1. amorphous indium gallium oxide (In:Ga = 1:2 in atomic ratio) with interstitial fluorine, site average: HSE06 (relaxed in HSE06) + transition-state theory with r2SCAN prefactors (remark: a learned potential made the glass; not checked against measurements; a lower hop is often missed; one hop doesn't show how mobile it is) log10 of the lowest-barrier hop's rate per second (charge -1, F moves to another place, at 100 °C) -1.6, log10 of the lowest-barrier hop's rate per second (charge -1, F moves to another place, at 250 °C) 2.6, log10 of the lowest-barrier hop's rate per second (charge -1, F moves to another place, at 400 °C) 4.9
2. chlorine interstitial (Cl_i) in a-In-Ga-Zn-O with In:Ga:Zn = 4:2:3, site average: HISS + transition-state theory with r2SCAN prefactors (remark: a learned potential made the glass; not checked against measurements; a lower hop is often missed; one hop doesn't show how mobile it is) log10 of the lowest-barrier hop's rate per second (charge -1, Cl moves to another place, at 100 °C) -4.0, log10 of the lowest-barrier hop's rate per second (charge -1, Cl moves to another place, at 250 °C) 0.8, log10 of the lowest-barrier hop's rate per second (charge -1, Cl moves to another place, at 400 °C) 3.5
3. amorphous indium zinc oxide (In:Zn = 1:2 in atomic ratio) with interstitial fluorine, site average: r2SCAN + transition-state theory (remark: a learned potential made the glass; not checked against measurements; a lower hop is often missed; one hop doesn't show how mobile it is) log10 of the lowest-barrier hop's rate per second (charge -1, F moves to another place, at 100 °C) -0.2, log10 of the lowest-barrier hop's rate per second (charge -1, F moves to another place, at 250 °C) 3.6, log10 of the lowest-barrier hop's rate per second (charge -1, F moves to another place, at 400 °C) 5.7
4. O vacancy containing two H atoms in an a-InGaZnO$_4$ model cooled at 3 K/ps, site average: HSE06 (relaxed in HSE06) + transition-state theory with r2SCAN prefactors (remark: a learned potential made the glass; not checked against measurements; in r2SCAN it would probably ionise first at some sites) log10 of the lowest-barrier hop's rate per second (charge 0, from two H on metals to H2, at 100 °C) -3.3, log10 of the lowest-barrier hop's rate per second (charge 0, from two H on metals to H2, at 250 °C) 1.5
5. an O vacancy holding two H in amorphous In-Ga-Zn oxide (In:Ga:Zn = 3:1:2), mean over sites: HISS + transition-state theory with r2SCAN prefactors (remark: a learned potential made the glass; not checked against measurements) log10 of the lowest-barrier hop's rate per second (charge 0, H moves among the metals, at 100 °C) 4.1, log10 of the lowest-barrier hop's rate per second (charge 0, H moves among the metals, at 250 °C) 6.5, log10 of the lowest-barrier hop's rate per second (charge 0, H moves among the metals, at 400 °C) 7.8
6. an O vacancy holding one H in amorphous In-Sn oxide (In:Sn = 5:1), mean over sites: HSE06 + transition-state theory with r2SCAN prefactors (remark: a learned potential made the glass; not checked against measurements; in r2SCAN it would probably ionise first at most sites) log10 of the lowest-barrier hop's rate per second (charge +1, H moves among the metals, at 100 °C) -9.2, log10 of the lowest-barrier hop's rate per second (charge +1, H moves among the metals, at 250 °C) -2.8, log10 of the lowest-barrier hop's rate per second (charge +1, H moves among the metals, at 400 °C) 0.8
7. oxygen vacancy in 4:1:1 amorphous In-Ga-Sn oxide (In:Ga:Sn cation ratio), site average: r2SCAN + transition-state theory (remark: a learned potential made the glass; not checked against measurements; leaves out hops that are too fast for the theory, which lowers the mean) log10 of the lowest-barrier hop's rate per second (charge +2, the vacancy moves, at 100 °C) 4.1, log10 of the lowest-barrier hop's rate per second (charge +2, the vacancy moves, at 250 °C) 6.7, log10 of the lowest-barrier hop's rate per second (charge +2, the vacancy moves, at 400 °C) 8.1
8. an O vacancy holding two H in amorphous In-Ga-Zn oxide (In:Ga:Zn = 5:1:3), mean over sites: HISS + transition-state theory with r2SCAN prefactors (remark: a learned potential made the glass; not checked against measurements; a larger cell would probably lower r2SCAN's barrier at most sites) log10 of the lowest-barrier hop's rate per second (charge 0, from two H on metals to H2, at 250 °C) 0.5
9. Cl on O's site in amorphous In-Ga-Zn oxide (In:Ga:Zn = 5:1:6), mean over sites: HSE06 + transition-state theory with r2SCAN prefactors (remark: a learned potential made the glass; not checked against measurements; a lower hop is often missed; one hop doesn't show how mobile it is) log10 of the lowest-barrier hop's rate per second (charge +1, Cl moves to another place, at 100 °C) -6.9, log10 of the lowest-barrier hop's rate per second (charge +1, Cl moves to another place, at 250 °C) -1.2, log10 of the lowest-barrier hop's rate per second (charge +1, Cl moves to another place, at 400 °C) 2.0
10. amorphous indium tungsten oxide (In:W = 5:1 in atomic ratio) with interstitial hydrogen, site average: DD-PBE0 + transition-state theory with r2SCAN prefactors (remark: a learned potential made the glass; not checked against measurements; in r2SCAN it would probably ionise first at some sites) log10 of the lowest-barrier hop's rate per second (charge -1, H moves among the metals, at 100 °C) 4.1, log10 of the lowest-barrier hop's rate per second (charge -1, H moves among the metals, at 250 °C) 6.6, log10 of the lowest-barrier hop's rate per second (charge -1, H moves among the metals, at 400 °C) 8.0
11. amorphous gallium zinc oxide (Ga:Zn = 1:2 in atomic ratio) with interstitial oxygen, site average: r2SCAN + transition-state theory (remark: a learned potential made the glass; not checked against measurements; it may sooner change its charge at some sites; a lower hop is often missed) log10 of the lowest-barrier hop's rate per second (charge -2, the spare oxide ion moves on, at 100 °C) 2.5, log10 of the lowest-barrier hop's rate per second (charge -2, the spare oxide ion moves on, at 250 °C) 5.5, log10 of the lowest-barrier hop's rate per second (charge -2, the spare oxide ion moves on, at 400 °C) 7.2
12. an O vacancy in amorphous In-Ga-Sn-Zn oxide (In:Ga:Sn:Zn = 2:1:1:2), mean over sites: DD-PBE0 + transition-state theory with r2SCAN prefactors (remark: a learned potential made the glass; not checked against measurements; leaves out hops that are too fast for the theory, which lowers the mean) log10 of the lowest-barrier hop's rate per second (charge +2, the vacancy moves, at 100 °C) 4.4, log10 of the lowest-barrier hop's rate per second (charge +2, the vacancy moves, at 250 °C) 6.8, log10 of the lowest-barrier hop's rate per second (charge +2, the vacancy moves, at 400 °C) 8.1